| Crystal | Space group | Method | Result |
|---|---|---|---|
| Cu2Al | Cmcm | DFT (r2SCAN) | bulk modulus K 146 GPa |
| NpKH2Cl8 | P-1 | r2SCAN+rVV10 shifted to the HSE06 gap | 589 nm refractive index along an indicatrix axis inclined at 41° to b 1.78; real part of the refractive index at 589 nm with the electric field 35° off the a axis 1.85; RI at 589 nm (17° from the c axis) 1.88 |
| ZnIr4Ca2P3 | P-4m2 | DFT (r2SCAN) | modulus of rigidity 61.2 GPa; E 164 GPa; ν 0.34; crystallographic density D_x 10.3 g/cm3; incompressibility K 173 GPa; universal elastic anisotropy index 0.12 |
| IrNaRb2H6 | Fm-3m | DFT (r2SCAN) | electron occupation of the 4p subshell per rubidium atom 6.0; mean energy of the filled rubidium 4p states measured from the valence band edge -9.95 eV; electron occupation of the 5d subshell per iridium atom 8.1; mean energy of the filled iridium 5d states measured from the valence band edge -0.94 eV; electron occupation of the 1s subshell per hydrogen atom 1.3; mean energy of the filled hydrogen 1s states measured from the valence band edge -2.35 eV |
| Pd3CaAs2 | C2/m | DFT (r2SCAN) | formation enthalpy -0.8 eV per atom |
| MgNi2Ge | P63/mmc | DFT (r2SCAN) | plasma frequency 5.81 eV; v_F,rms 5.62 ×10⁵ m/s; bulk resistivity × electron mean free path 8.55 ×10⁻¹⁶ Ω m²; ħω_p,min 4.62 eV; largest principal plasma frequency 6.31 eV; ρ × λ (best axis) 7.44 ×10⁻¹⁶ Ω m² |
| Ba3Ca2P3O12F | P63/m | r2SCAN shifted to the HSE06 gap | ordinary refractive index at 589 nm 1.68; refractive index for 589 nm light polarised parallel to the c-axis 1.69 |
| AlMg11Sr | C2/m | DFT (r2SCAN) | avg. Bader charge (Sr) 1.26 e; avg. Bader charge (Al) -4.68 e |
| Co2LaSbAs | P4/nmm | DFT (r2SCAN) | net magnetization 0.17 T; spin polarization P at the Fermi energy -9 % |
| Y3La | Cmcm | DFT (r2SCAN) | main component V_zz of the EFG tensor at La 4.43 ×10²¹ V/m²; EFG asymmetry parameter η at the La site 0.63; absolute value of the nuclear quadrupole coupling constant of lanthanum 22.1 MHz; highest-frequency La NQR line 4.53 MHz |
| CoBiF5 | C2/c | r2SCAN+U | magnitude of the spin contribution to the cobalt magnetic moment in the presence of SOC 2.61 Bohr magnetons |
| GaAg3Sc4 | P4/mmm | DFT (r2SCAN) | electron occupation of the 4p subshell per gallium atom 2.6; DOS-weighted average of E − E_F over occupied Ga 4p states -2.45 eV |